ThRhAl [P-62m] by PBEsol -> room-temperature resistivity 40 μΩ-cm
Li3LuI6 [C2/m] by HSE06 -> theoretical band gap 3.2 eV
hexagonal CsAlF4 [P-62m] by HSE06 -> total magnetic moment per atom 0.0 μ_B/atom
Mg2NiPdSb2 [P-4m2] by r²SCAN+rVV10 -> formation energy per atom -0.5 eV per atom
Ba2ScAsO6 [Fm-3m] by r2SCAN -> total magnetic moment per atom 0.0 μ_B/atom
Zn2NF [P212121] by HSE06 -> theoretical band gap 2.8 eV [experimental value: Zn2NF (phase not stated): band gap = 2.8 eV]
Cs2MgI2Cl2 [I4/mmm] by r²SCAN+rVV10 -> total magnetic moment per atom 0.0 μ_B/atom
Rb2Au3 [P4332] by r2SCAN -> D_calc 8.40 g/cm3, ΔE vs. competing phases 132 meV atom⁻¹, E_coh per atom 2.56 eV per atom, density of states at the Fermi level 0.29 per eV per atom